{"compound": "molybdenum disulphide", "system": "neutral Va(Mo) in a sheet, +1.2% in-plane biaxial strain, 36-atom supercell", "method": "PBEsol", "IP [eV]": 5.70}
{"compound": "tetragonal hafnia", "system": "(100) surface, thickness t = 7.1 Å", "method": "PBE", "IP [eV]": 5.74}
{"compound": "ordered Hf0.5Zr0.5O2", "space_group": "Pc", "system": "(010) surface, thickness t = 5.0 Å", "method": "HSE06@PBE", "IP [eV]": 8.41}
{"compound": "Al3Ga2P2As3", "space_group": "Cm", "system": "(010) surface, thickness t = 7.9 Å", "method": "PBE+D3", "IP [eV]": 5.37}
{"compound": "AlIn2As3", "space_group": "I-4m2", "system": "(100) surface, thickness t = 8.4 Å", "method": "r²SCAN", "IP [eV]": 5.25}
{"compound": "ordered Ga0.2Al0.8P", "space_group": "I-4", "system": "(100) surface, thickness t = 17.3 Å", "method": "PBEsol", "IP [eV]": 5.58}
{"compound": "PtPBr", "space_group": "P3m1", "system": "ultrathin sheet, layer number N = 1", "method": "PBE+D3(BJ)", "remark": "doubtful", "IP [eV]": 5.52}
{"compound": "BiSbSeTe2", "space_group": "R3m", "system": "sheet, 2 layers", "method": "PBEsol+D3(BJ)", "remark": "doubtful", "IP [eV]": 4.93}
{"compound": "orthorhombic ZnSb", "space_group": "Pbca", "system": "(010) surface, 11.5 Å film", "method": "WC", "IP [eV]": 4.41}
{"compound": "indium monosulfide", "system": "ultrathin sheet", "method": "PBE", "IP [eV]": 6.34}
{"compound": "ordered AlAs0.5P0.5", "space_group": "P3m1", "system": "(11-20) surface, thickness t = 9.8 Å", "method": "LDA", "IP [eV]": 5.74}
{"compound": "ordered Mg0.5Zn0.5O", "space_group": "P3m1", "system": "(11-20) surface, thickness t = 8.2 Å", "method": "PBE", "IP [eV]": 5.71}